Relaxed structures from a DFT study of an O vacancy near the interface of amorphous Al2O3 on monolayer MoS2

They can include metastable forms and reference structures, such as a clean host or a free molecule. Learned potentials proposed many of the starting structures, and made any amorphous part.

A periodic cell (Al120H16Mo32O187S64, charge +2), relaxed in HSE06+D3(BJ):
419
Lattice="12.6898 10.9897 0 -12.6898 10.9897 0 0 0 19.6064" pbc="T T T"
S 0.421 1.755 1.638
S -4.315 4.493 1.575
S -1.137 4.496 1.569
S 2.026 4.491 1.584
S -5.899 7.235 1.584
S -2.735 7.248 1.576
S 0.449 7.244 1.563
S 3.631 7.232 1.572
S 6.794 7.237 1.583
S -10.641 9.979 1.59
S -7.475 9.981 1.577
S -4.312 9.983 1.582
S -1.168 9.987 1.599
S 2.048 9.985 1.596
S 5.215 9.987 1.579
S 8.377 9.985 1.581
S 11.521 9.983 1.594
S -9.063 12.734 1.573
S -5.895 12.734 1.575
S -2.723 12.734 1.587
S 3.626 12.74 1.585
S 6.791 12.737 1.579
S 9.961 12.734 1.582
S 0.428 12.751 1.649
S -7.481 15.479 1.574
S -4.309 15.481 1.576
S -1.128 15.481 1.58
S 2.027 15.477 1.608
S 5.203 15.479 1.582
S -2.731 18.235 1.578
S 0.454 18.226 1.567
S 3.63 18.216 1.577
Mo -2.723 3.587 3.112
Mo 0.44 3.596 3.136
Mo 3.621 3.574 3.112
Mo -4.311 6.319 3.115
Mo -1.137 6.329 3.099
Mo 2.037 6.329 3.107
Mo 5.206 6.314 3.118
Mo -9.054 9.056 3.113
Mo -5.893 9.07 3.121
Mo -2.733 9.071 3.131
Mo 0.433 9.066 3.111
Mo 3.636 9.057 3.113
Mo 6.797 9.071 3.121
Mo 9.956 9.072 3.129
Mo -10.649 11.825 3.113
Mo -7.483 11.817 3.112
Mo -4.316 11.816 3.116
Mo -1.149 11.81 3.139
Mo 2.042 11.826 3.126
Mo 5.208 11.818 3.119
Mo 8.373 11.817 3.116
Mo 11.538 11.809 3.131
Mo -5.897 14.565 3.116
Mo -2.721 14.576 3.118
Mo 3.623 14.565 3.131
Mo 6.792 14.567 3.121
Mo -4.31 17.308 3.114
Mo -1.135 17.318 3.105
Mo 2.038 17.318 3.118
Mo 5.207 17.305 3.124
Mo 0.433 20.054 3.107
Mo 0.442 14.585 3.158
S -1.146 4.524 4.642
S -2.719 7.233 4.649
S 0.447 7.236 4.645
S -10.66 9.972 4.611
S 2.032 9.967 4.618
S -9.064 12.731 4.643
S -2.733 12.744 4.648
S 9.959 12.746 4.644
S -2.719 18.226 4.648
S 0.447 18.231 4.649
S 0.446 1.748 4.66
S -4.307 4.491 4.657
S 2.04 4.506 4.655
S -5.894 7.236 4.658
S 3.622 7.23 4.654
S 6.793 7.235 4.654
S -7.481 9.988 4.654
S -4.316 9.99 4.667
S -1.14 9.976 4.668
S 5.21 9.985 4.657
S 8.374 9.99 4.666
S -5.901 12.734 4.655
S 0.447 12.733 4.675
S 3.629 12.729 4.656
S 6.792 12.735 4.659
S -7.485 15.472 4.654
S -4.311 15.479 4.657
S -1.15 15.516 4.653
S 2.043 15.499 4.675
S 5.211 15.477 4.665
S 3.624 18.225 4.661
S -1.139 20.968 4.662
H -10.705 10.659 6.622
H 1.984 10.659 6.632
H -4.313 18.03 6.721
H -4.344 6.987 6.791
H -3.764 12.643 6.956
H 8.873 12.631 6.961
O -1.271 3.451 7.302
H -9.491 13.27 7.347
O -1.266 14.456 7.319
O 2.243 2.603 7.391
H 3.202 13.255 7.371
O 2.246 13.583 7.416
O -10.448 10.897 7.522
O 2.22 10.887 7.541
O -1.025 6.482 7.741
O -4.154 6.87 7.728
O -2.126 9.079 7.726
O -0.995 17.48 7.724
O -4.139 17.876 7.658
O -2.096 20.079 7.676
O -0.378 0.618 7.835
O -3.308 12.547 7.791
O 9.356 12.528 7.779
O -7.961 13.033 7.818
O 4.737 13.021 7.823
O 0.724 8.845 7.916
O -0.395 11.609 7.871
O -6.035 15.539 7.908
O 0.76 19.841 7.895
Al -1.569 1.956 8.048
O 6.679 15.543 8.013
O 3.898 4.802 8.06
O 1.094 5.302 8.087
Al -1.551 12.974 8.096
O 3.919 15.795 8.07
O 1.113 16.29 8.081
Al -0.652 4.777 8.182
Al -2.434 7.472 8.214
Al -0.632 15.781 8.186
Al -2.41 18.474 8.152
Al -0.672 20.835 8.241
Al 1.285 1.317 8.279
Al 0.731 7.085 8.327
Al -0.703 9.846 8.275
Al 1.274 12.301 8.296
Al 0.781 18.082 8.304
O 2.751 18.549 8.335
Al 2.275 4.066 8.428
O 2.73 7.557 8.352
O -8.121 9.912 8.444
O 4.58 9.908 8.414
Al -7.402 14.602 8.383
Al 5.296 14.591 8.404
Al 2.302 15.064 8.425
Al 2.455 9.341 8.5
Al -10.187 9.356 8.488
Al -5.55 17.048 8.496
Al -5.545 6.066 8.618
O -7.042 7.145 8.585
O 5.639 7.133 8.56
Al 3.985 6.413 8.75
Al -7.494 11.607 8.709
Al 5.197 11.59 8.715
Al 4.001 17.41 8.764
O -5.832 12.093 9.16
O 6.855 12.076 9.186
O 0.511 2.738 9.268
Al 5.512 8.725 9.345
O 0.482 13.716 9.283
Al -7.162 8.734 9.368
Al -4.087 12.418 9.41
Al 8.616 12.411 9.426
O -10.392 12.083 9.723
O 2.286 12.076 9.741
O -1.992 1.9 9.791
O -2.015 12.943 9.84
O -1.096 4.683 9.904
O -2.569 7.118 9.91
O -1.089 15.701 9.914
O -2.547 18.14 9.857
O 0.206 7.254 10.034
O 0.252 18.244 10.013
O -0.638 20.899 10.04
O 2.74 3.781 10.109
O -0.658 9.929 10.073
O 2.719 14.778 10.113
O -3.361 10.991 10.176
O 9.328 10.966 10.178
O 5.308 14.403 10.204
O -7.326 14.467 10.204
O -5.041 17.071 10.19
O -5.091 6.176 10.327
O 6.855 9.328 10.254
O -5.828 9.378 10.257
O -10.533 9.643 10.252
O 2.127 9.624 10.268
O 3.776 6.151 10.518
O 4.853 11.515 10.526
O -7.831 11.589 10.507
O 3.768 17.144 10.525
Al 1.719 2.487 10.646
O -4.648 13.583 10.648
Al -0.857 3.03 10.685
Al -1.162 6.262 10.748
Al 1.709 13.477 10.654
O 8.05 13.55 10.672
Al -0.852 14.052 10.706
Al -1.141 17.301 10.717
Al -1.615 11.247 10.808
Al 11.09 11.22 10.784
Al 6.245 12.937 10.846
O -8.035 8.575 10.887
O 4.607 8.589 10.853
Al 0.535 8.789 10.931
Al -9.549 11.131 10.943
Al -6.446 12.916 10.856
Al 0.597 19.786 10.89
Al 3.113 11.103 10.952
Al 4.056 4.46 11.119
Al -4.476 10.071 11.111
Al 8.194 10.06 11.097
Al 4.059 15.448 11.116
Al -3.759 18.078 11.195
Al -3.73 7.081 11.318
O -0.205 1.173 11.405
O -0.221 12.193 11.426
Al 3.384 7.56 11.575
Al -5.837 16.488 11.624
Al 3.469 18.527 11.636
Al -7.052 9.958 11.739
Al 5.586 9.971 11.707
O 0.595 3.286 11.836
Al -5.822 5.587 11.802
O -3.525 8.781 11.81
O 9.144 8.758 11.786
O 0.591 14.299 11.838
O 7.057 11.111 12.039
O -5.625 11.188 12.001
Al -3.779 14.073 12.043
O -2.078 3.414 12.058
O -2.451 6.132 12.103
O 1.733 7.89 12.128
O -10.102 12.653 12.133
Al 8.881 14.084 12.096
O -2.082 14.493 12.138
O -2.488 17.154 12.062
O 1.807 18.889 12.119
O 2.567 12.641 12.152
O 5.387 4.945 12.346
O -0.12 5.675 12.289
O 5.345 15.956 12.325
O -0.115 16.697 12.285
O -0.594 19.363 12.311
O -0.648 8.416 12.369
O 3.868 10.327 12.43
O -8.765 10.356 12.4
O 7.652 6.796 12.542
O 10.597 10.714 12.501
O -2.129 10.794 12.521
O 2.932 4.355 12.636
O -6.765 13.313 12.632
O 5.891 13.268 12.608
O 2.92 15.349 12.634
O -4.848 15.328 12.69
O 7.734 15.277 12.688
O -4.918 6.763 12.753
Al 0.716 1.586 12.871
Al 0.692 12.591 12.895
Al -2.151 19.972 12.919
Al -2.181 9.083 13.015
Al 1.022 4.43 13.121
Al -1.72 4.853 13.085
Al 0.44 7.149 13.146
Al 1.051 15.427 13.114
Al -1.661 15.967 13.077
Al 0.536 18.15 13.115
O 3.978 7.109 13.229
O -6.447 9.043 13.172
O 6.11 9.017 13.18
O 8.834 12.743 13.211
O -3.848 12.807 13.223
O 4.052 18.117 13.318
Al -5.579 12.257 13.608
Al 7.079 12.252 13.596
Al -9.483 13.698 13.635
Al 3.2 13.687 13.626
O -11.298 11.016 13.693
O 1.335 11.038 13.726
Al -2.361 12.023 13.722
Al 10.335 11.965 13.679
Al -6.621 14.824 13.723
Al 6.111 14.794 13.693
Al -9.558 10.809 13.834
Al -4.537 16.726 13.808
Al 3.073 10.837 13.85
Al 3.421 5.585 13.979
Al 3.472 16.558 14.004
O -0.683 1.501 14.099
O 1.484 2.849 14.148
Al -4.537 5.684 14.102
Al 4.763 8.384 14.117
O -0.703 12.554 14.124
O 1.471 13.858 14.145
O 1.588 5.846 14.162
Al -7.73 8.399 14.151
O 1.622 16.836 14.151
O -0.49 4.313 14.332
O -3.025 4.724 14.309
O -0.515 15.35 14.341
O -2.993 19.276 14.396
O 4.353 3.917 14.547
O -3.254 8.683 14.454
O 4.36 14.843 14.486
O -2.955 16.435 14.548
O -8.933 12.26 14.611
O -0.578 7.127 14.704
Al -5.162 9.168 14.735
Al 7.164 9.249 14.675
O 3.704 12.265 14.658
O -0.441 18.12 14.679
O -5.709 10.939 14.799
O 6.779 10.966 14.796
O 6.894 13.597 14.815
O -5.768 13.679 14.819
O 6.591 16.219 14.808
O -8.991 9.497 14.893
O 3.562 9.486 14.901
O -5.878 16.42 14.858
O -0.997 9.756 14.954
O -0.919 20.717 14.982
Al -12.403 10.949 15.054
Al 0.241 10.956 15.096
O 9.768 11.297 15.157
O -2.912 11.439 15.233
Al -0.101 2.787 15.392
Al -0.072 13.824 15.398
Al -2.122 18.015 15.406
O 5.881 8.248 15.461
O -6.608 8.264 15.48
Al 0.057 5.607 15.679
O 3.771 6.002 15.705
O -4.174 6.521 15.707
Al 0.228 16.617 15.697
Al -2.529 7.07 15.81
O 3.712 16.841 15.799
Al 10.054 9.645 15.932
Al -2.755 4.274 16.028
Al -0.153 8.372 16.005
Al -2.642 9.794 16.014
Al -0.053 19.399 16.061
O 0.552 1.263 16.244
O -1.885 2.726 16.213
O 8.194 9.515 16.165
O 1.143 9.611 16.168
O -1.915 13.85 16.247
Al -2.684 15.43 16.202
O 1.246 20.628 16.153
O 0.512 12.281 16.264
Al 4.468 15.302 16.251
Al 4.215 4.389 16.415
O -1.663 5.61 16.419
O -4.421 9.639 16.428
Al -8.596 12.364 16.356
Al 4.101 12.41 16.401
O 0.654 4.077 16.516
Al -9.727 9.498 16.487
Al 2.857 9.537 16.511
O 0.758 15.076 16.483
O -1.496 16.661 16.482
Al -5.55 5.475 16.587
O 0.991 6.958 16.648
Al -5.589 11.002 16.64
Al 7.064 11.002 16.609
Al 9.869 12.265 16.623
Al -5.741 13.689 16.571
Al 7.053 13.719 16.578
O 1.084 18.004 16.631
Al -2.832 12.393 16.689
Al -5.752 16.383 16.656
O -1.753 19.211 16.693
O 3.305 2.885 16.752
O -4.321 4.083 16.78
O -1.795 8.325 16.778
O -6.941 12.291 16.842
O 3.402 13.985 16.817
O -4.315 15.335 16.815
O 5.75 12.293 16.895
Al 2.691 6.627 16.988
O -6.864 15.042 17.007
O 8.183 12.36 17.085
O -4.528 12.489 17.137
O 5.95 15.057 17.052
Al 2.752 17.599 17.118
Al -7.027 8.075 17.174
Al 5.549 8.091 17.168
O -9.619 11.142 17.199
O 3.015 11.186 17.196
O -8.952 8.131 17.3
O 3.642 8.154 17.325
O 10.509 10.838 17.437
O -2.119 10.997 17.488
Al 1.958 3.684 17.58
O 6.406 6.703 17.614
Al 2.046 14.798 17.637
O -6.295 6.641 17.651
O -6.684 9.787 17.695
O 6.03 9.763 17.688
Al -11.294 11.685 17.655
Al 1.375 11.791 17.693
O 2.946 5.105 17.839
H 11.275 10.697 18.016
H -1.356 10.857 18.074
O 2.718 16.263 18.192
H -7.175 10.184 18.419
H 5.586 10.19 18.425
O 1.555 2.271 18.571
O -12.347 10.715 18.599
O 0.35 10.81 18.648
O 1.576 13.352 18.577
H 0.637 10.191 19.315
H 0.622 21.135 19.313
H 1.014 2.262 19.382
H 1.073 13.36 19.408

A periodic cell (Al120H16Mo32O187S64, charge +1, net moment 1 μB), relaxed in HSE06+D3(BJ):
419
Lattice="12.6898 10.9897 0 -12.6898 10.9897 0 0 0 19.6064" pbc="T T T"
S 0.413 7.228 1.548
S 0.382 1.744 1.629
S -4.352 4.479 1.561
S -1.173 4.48 1.559
S 1.989 4.479 1.576
S 5.17 4.477 1.562
S -5.937 7.223 1.568
S -2.772 7.234 1.56
S 3.594 7.218 1.56
S 6.755 7.224 1.571
S -10.678 9.966 1.577
S -7.514 9.969 1.563
S -4.351 9.972 1.563
S -1.203 9.974 1.575
S 2.013 9.97 1.578
S 5.178 9.972 1.565
S 8.339 9.972 1.57
S 11.482 9.973 1.583
S -9.101 12.723 1.561
S -5.934 12.723 1.56
S -2.762 12.723 1.568
S 0.392 12.74 1.623
S 3.59 12.727 1.566
S 6.755 12.724 1.565
S 9.924 12.72 1.573
S -4.349 15.47 1.561
S -1.168 15.471 1.562
S 1.99 15.466 1.588
S 5.166 15.466 1.565
S -2.771 18.225 1.565
S 0.414 18.216 1.551
S 3.592 18.205 1.561
Mo -2.762 3.574 3.101
Mo 0.403 3.583 3.129
Mo 3.584 3.562 3.103
Mo -4.349 6.308 3.099
Mo -1.175 6.317 3.086
Mo 1.999 6.316 3.096
Mo 5.169 6.302 3.107
Mo -9.092 9.043 3.1
Mo 3.598 9.044 3.1
Mo -5.931 9.058 3.105
Mo -2.77 9.061 3.111
Mo 0.396 9.053 3.091
Mo 6.759 9.058 3.109
Mo 9.918 9.06 3.119
Mo -10.687 11.813 3.101
Mo -7.52 11.805 3.098
Mo -4.353 11.803 3.098
Mo -1.185 11.799 3.115
Mo 2.004 11.814 3.104
Mo 5.17 11.806 3.103
Mo 8.334 11.804 3.106
Mo 11.499 11.798 3.124
Mo -5.935 14.553 3.103
Mo -2.759 14.564 3.101
Mo 0.405 14.572 3.135
Mo 3.584 14.553 3.112
Mo 6.753 14.554 3.106
Mo -4.349 17.296 3.102
Mo -1.175 17.306 3.089
Mo 2 17.305 3.101
Mo 5.169 17.292 3.107
Mo 0.394 20.042 3.093
S -4.347 4.479 4.643
S -1.186 4.512 4.631
S 2.004 4.495 4.646
S -5.932 7.224 4.642
S -2.757 7.225 4.632
S 0.409 7.228 4.63
S 3.584 7.219 4.643
S 6.756 7.222 4.644
S -10.699 9.957 4.595
S -7.518 9.974 4.641
S -4.352 9.977 4.649
S -1.176 9.966 4.646
S 1.992 9.958 4.6
S 5.171 9.974 4.643
S -9.1 12.717 4.631
S -5.937 12.721 4.64
S -2.767 12.73 4.629
S 3.589 12.716 4.636
S 6.751 12.723 4.646
S 9.916 12.734 4.637
S -7.521 15.46 4.644
S -4.347 15.466 4.643
S -1.187 15.502 4.635
S 5.171 15.464 4.649
S -2.758 18.211 4.638
S 0.409 18.217 4.634
S 3.586 18.21 4.645
S 0.41 1.735 4.652
S 8.335 9.978 4.656
S 0.41 12.722 4.652
S 2.003 15.486 4.655
S -1.177 20.955 4.653
H -10.714 10.616 6.598
H 1.965 10.669 6.616
H -4.327 6.981 6.783
H -4.336 17.974 6.782
H -3.824 12.614 6.955
H 9.046 12.924 7.044
O -1.283 3.495 7.328
H -9.483 13.284 7.34
H 3.202 13.285 7.342
O -1.29 14.457 7.303
O 2.243 2.6 7.378
O 2.245 13.611 7.384
O -10.432 10.868 7.486
O 2.234 10.915 7.51
O -1.023 6.558 7.704
O -4.148 6.892 7.726
O -2.12 9.133 7.704
O -1.031 17.476 7.743
O -4.163 17.851 7.722
O -2.126 20.058 7.686
O -0.353 0.613 7.846
O -0.385 11.628 7.824
O -3.344 12.535 7.778
O -7.967 13.011 7.801
O 4.73 13.041 7.789
O 0.753 8.879 7.883
O 9.457 12.615 7.852
O 0.739 19.839 7.878
Al -1.581 12.959 8.048
O -6.063 15.535 7.988
O 6.678 15.557 8.004
O 3.856 4.774 8.105
Al -0.669 4.867 8.131
O 1.086 5.325 8.073
O 3.912 15.809 8.06
O 1.091 16.298 8.061
Al 1.327 1.286 8.249
Al -1.444 2.014 8.161
Al -2.435 7.533 8.207
Al -0.678 9.87 8.25
Al -0.652 15.775 8.182
Al -2.439 18.464 8.208
Al -0.698 20.828 8.232
Al 0.77 7.124 8.31
O 2.734 7.567 8.347
Al 1.279 12.326 8.267
Al 0.752 18.085 8.304
O 2.735 18.546 8.316
O -8.121 9.897 8.435
O 4.554 9.908 8.405
Al -7.439 14.578 8.408
Al 5.291 14.605 8.394
Al 2.288 15.081 8.411
Al 2.211 4.037 8.471
Al -10.197 9.343 8.481
Al 2.496 9.372 8.483
Al -5.543 6.079 8.614
O -7.047 7.145 8.587
O 5.618 7.128 8.57
Al -5.575 17.042 8.585
Al -7.512 11.594 8.717
Al 5.18 11.606 8.681
Al 3.965 6.397 8.765
Al 3.989 17.421 8.762
O 6.845 12.079 9.126
O 0.495 2.74 9.226
O -5.849 12.071 9.167
Al 5.511 8.729 9.337
O 0.491 13.74 9.254
Al -7.162 8.733 9.374
Al -4.105 12.408 9.415
Al 8.574 12.397 9.399
O -10.349 12.067 9.686
O 2.298 12.106 9.707
O -2.004 12.912 9.79
O -1.844 1.92 9.915
O -1.101 4.803 9.862
O -2.567 7.196 9.908
O -1.107 15.697 9.908
O -2.575 18.119 9.917
O 0.234 7.301 10.009
O -0.64 9.946 10.044
O 0.23 18.252 10.012
O -0.669 20.875 10.017
O 9.366 11.009 10.149
O 2.712 14.803 10.098
O 2.649 3.736 10.151
O 6.869 9.355 10.209
O -10.541 9.623 10.243
O 2.146 9.666 10.245
O -3.37 10.989 10.188
O -7.406 14.382 10.207
O 5.3 14.407 10.19
O -5.075 6.189 10.319
O -5.817 9.346 10.268
O -5.091 17.121 10.288
O 3.752 6.132 10.527
O -7.834 11.529 10.524
O 4.855 11.548 10.481
O 3.738 17.165 10.519
Al 1.709 13.495 10.631
O 8.049 13.565 10.631
Al 1.629 2.379 10.66
Al -0.885 3.235 10.672
O -4.669 13.571 10.652
Al -0.854 14.028 10.663
Al -1.15 17.293 10.729
Al -1.146 6.371 10.756
Al -1.611 11.245 10.793
Al 11.207 11.268 10.799
Al 6.235 12.924 10.838
O -8.049 8.572 10.884
O 4.63 8.586 10.852
Al 0.578 8.826 10.912
Al 3.128 11.142 10.932
Al -6.467 12.897 10.872
Al 0.565 19.801 10.893
Al 8.218 10.088 11.049
Al -9.567 11.109 10.953
Al 4.011 4.417 11.111
Al -4.484 10.072 11.13
Al 4.049 15.469 11.104
Al -3.733 7.122 11.323
Al -3.771 18.087 11.293
O 0.102 0.956 11.392
O -0.203 12.194 11.392
Al 3.432 7.548 11.598
Al 3.42 18.553 11.63
Al -7.07 9.949 11.741
Al 5.62 9.976 11.699
Al -5.852 16.533 11.746
O 0.519 3.249 11.84
Al -5.826 5.605 11.787
O 9.145 8.798 11.792
O 0.581 14.308 11.812
O -3.521 8.807 11.854
O -2.104 3.513 12.027
O -5.644 11.167 12.011
O 7.065 11.174 11.956
O -2.428 6.212 12.106
O 1.778 7.916 12.112
O 2.577 12.672 12.116
Al -3.816 14.07 12.061
Al 8.869 14.11 12.059
O -2.092 14.417 12.054
O -2.507 17.138 12.145
O 1.752 18.901 12.129
O -10.089 12.638 12.152
O 5.348 4.911 12.328
O -0.101 5.693 12.253
O -0.615 8.417 12.327
O 5.34 15.97 12.298
O -0.136 16.695 12.253
O -0.648 19.394 12.311
O -8.794 10.319 12.418
O 3.905 10.37 12.395
O -2.097 10.795 12.515
O 10.624 10.807 12.483
O 2.905 4.347 12.627
O -6.785 13.285 12.638
O 5.888 13.274 12.596
O 2.897 15.386 12.623
O -4.966 4.303 12.669
O -4.926 6.778 12.746
O 7.681 6.793 12.681
O -4.863 15.323 12.721
Al 0.752 1.544 12.908
Al 0.697 12.606 12.87
Al -2.168 20.08 12.95
Al -2.13 9.085 13.034
Al -1.671 15.859 13.014
Al 1.027 4.429 13.097
Al -1.721 4.921 13.086
Al 0.496 7.157 13.123
O 6.212 9.053 13.136
Al 1.037 15.438 13.09
Al 0.452 18.164 13.117
O 4.046 7.128 13.245
O -6.472 9.02 13.174
O -3.873 12.778 13.213
O 8.842 12.783 13.185
O 4.008 18.128 13.311
Al -5.603 12.23 13.626
Al 7.1 12.251 13.576
Al -9.489 13.691 13.639
Al 3.189 13.695 13.606
O 1.366 11.047 13.689
Al -2.369 12.029 13.705
Al 10.332 12.022 13.694
Al 6.098 14.798 13.67
Al 3.11 10.825 13.831
O -11.284 11.018 13.781
Al -6.654 14.783 13.757
Al -9.552 10.812 13.86
Al 3.453 5.581 13.962
Al 3.413 16.581 13.996
Al -4.577 16.679 13.971
O -0.684 1.54 14.085
O 1.474 2.853 14.143
Al -4.562 5.7 14.098
O 1.612 5.861 14.123
Al 4.918 8.396 14.104
O -0.702 12.552 14.097
O 1.467 13.866 14.118
O 1.556 16.867 14.138
Al -7.767 8.4 14.152
O -0.489 4.353 14.311
O -3.037 4.773 14.291
O -0.521 15.333 14.289
O 9.511 8.594 14.416
O 4.303 3.887 14.541
O -3.202 8.611 14.474
O 4.345 14.854 14.458
O -8.927 12.258 14.629
O 3.706 12.274 14.631
O -0.517 7.164 14.66
Al -5.188 9.131 14.744
Al 7.469 9.189 14.668
O -0.588 18.153 14.661
O -5.727 10.89 14.802
O 6.955 10.924 14.753
O -5.821 13.592 14.842
O 6.889 13.6 14.791
O -6.076 16.244 14.789
O 6.568 16.222 14.793
O -9.019 9.49 14.921
O 3.669 9.496 14.878
O -0.984 9.768 14.91
Al 0.259 10.967 15.05
O -0.949 20.747 14.956
Al -12.418 10.964 15.102
O -2.916 11.435 15.216
O 9.788 11.397 15.192
Al -0.105 2.828 15.379
O 6.067 8.23 15.415
Al -0.135 13.829 15.393
O -6.647 8.237 15.481
O -3.819 17.164 15.483
Al 0.131 16.621 15.645
Al -2.331 18.11 15.559
Al 0.059 5.65 15.656
O 3.772 5.988 15.692
O -4.218 6.537 15.713
Al -2.585 7.152 15.777
O 3.662 16.835 15.789
Al -2.767 4.344 16.014
Al -0.129 8.386 15.971
Al -2.627 9.818 16.019
Al 10.055 9.766 15.996
Al -0.105 19.394 16.018
O 1.185 9.619 16.104
Al -2.846 15.459 16.13
O -1.882 2.808 16.213
O 0.501 12.281 16.237
O -1.953 13.879 16.221
Al 4.452 15.304 16.218
O 1.186 20.633 16.207
O 0.523 1.301 16.262
O 8.252 9.595 16.335
Al 4.232 4.387 16.404
O -1.68 5.69 16.368
O -4.415 9.602 16.409
Al -8.594 12.376 16.376
Al 4.096 12.417 16.372
O 0.713 15.087 16.449
O -1.567 16.632 16.36
O 0.648 4.119 16.498
Al -9.777 9.508 16.503
Al 2.905 9.534 16.463
Al -5.579 5.482 16.576
O 1.006 6.98 16.636
Al -5.598 10.974 16.641
Al 7.09 11.002 16.591
Al -5.726 13.679 16.608
Al 7.042 13.725 16.553
Al -5.702 16.356 16.571
O 1.016 18.001 16.583
Al -2.855 12.415 16.669
Al 9.864 12.364 16.654
O -1.773 19.299 16.735
O 3.289 2.894 16.765
O -4.335 4.109 16.76
O -1.767 8.356 16.761
O 5.75 12.282 16.834
O 3.384 13.991 16.792
O -4.417 15.086 16.839
O -6.952 12.257 16.884
Al 2.711 6.638 16.966
O -6.879 15.03 17.017
O 5.929 15.052 17.029
Al 5.627 8.069 17.105
O -4.541 12.407 17.148
O 8.173 12.407 17.106
Al 2.678 17.593 17.094
Al -7.085 8.054 17.172
O -9.65 11.156 17.207
O 3.022 11.186 17.167
O -9.013 8.121 17.303
O 3.686 8.152 17.271
O -2.112 11.019 17.466
O 10.561 10.959 17.464
Al 1.952 3.728 17.567
O 6.42 6.653 17.568
O 6 9.761 17.642
Al 2.004 14.799 17.591
O -6.349 6.622 17.652
O -6.695 9.75 17.696
Al -11.303 11.741 17.671
Al 1.376 11.779 17.653
O 2.935 5.135 17.851
H 11.332 10.83 18.042
H -1.347 10.873 18.047
O 2.64 16.268 18.18
H 5.489 10.182 18.336
H -7.19 10.174 18.4
O 1.559 13.345 18.54
O 1.531 2.33 18.578
O 0.36 10.792 18.616
O -12.354 10.817 18.666
H 0.601 21.065 19.204
H 0.655 10.148 19.255
H 0.979 2.323 19.378
H 1.042 13.353 19.362
